Simulation summary

Zn$_{4}$CdMgSe$_{6}$ [P3m1, trigonal], [1$\bar{1}$00] axis strained by -2.25%, remaining dimensions unchanged | HSE06 | electron effective mass 0.14 electron masses
triclinic C9H8BrNS [P-1] | TASK (remark: doubtful) | electron effective mass 3.70 electron masses
Bi$_{2}$GeN$_{2}$O$_{2}$ [P$\bar{3}$m1, trigonal] | LDA | electron effective mass 0.41 electron masses
AlGaInN$_{3}$ [I2$_{1}$2$_{1}$2$_{1}$, orthorhombic] | PBEsol | electron effective mass 0.16 electron masses
C$_{18}$H$_{4}$I$_{4}$N$_{4}$S$_{4}$ [P$\bar{1}$, triclinic], pressure: 4 GPa | MS1 (remark: doubtful) | electron effective mass 0.91 electron masses
HfGeN2O [Cc], -1.5% biaxial strain in the (001) plane | HSE06 | electron effective mass 0.57 electron masses
Ca2ZrO4 [I4/mmm] | LAK (remark: doubtful) | electron effective mass 0.57 electron masses
C$_{4}$H$_{10}$Se [P2$_{1}$, monoclinic], pressure: 3 GPa | LDA | electron effective mass 0.85 electron masses
C$_{2}$N$_{2}$O$_{6}$S$_{2}$ [C2/c, monoclinic], pressure: 6 GPa | HSE06+D3(BJ) | electron effective mass 2.79 electron masses
C$_{28}$H$_{12}$F$_{4}$N$_{4}$O$_{2}$S$_{2}$ [P$\bar{1}$, triclinic], pressure: 1 GPa | rVV10 (remark: doubtful: the gap is so narrow that the bands may be inverted) | electron effective mass 1.55 electron masses
C$_{3}$H$_{6}$S [P2$_{1}$/c, monoclinic] | HISS (remark: doubtful) | electron effective mass 4.14 electron masses
CTe$_{2}$ [P4$_{2}$/mnm, tetragonal], pressure: 2 GPa | TASK | electron effective mass 0.54 electron masses
PbHgTe$_{2}$ [P$\bar{4}$m2, tetragonal] | AK13 | electron effective mass 0.29 electron masses
BaPbSn2O6 [R32] | r2SCAN | electron effective mass 0.37 electron masses
Ge$_{2}$ZnO$_{2}$Cl$_{2}$ [C2/m, monoclinic] | r2SCAN+rVV10 | electron effective mass 0.63 electron masses
K2NiF4-type Ca2SiO4 [I4/mmm], at 16 GPa | LDA | electron effective mass 0.55 electron masses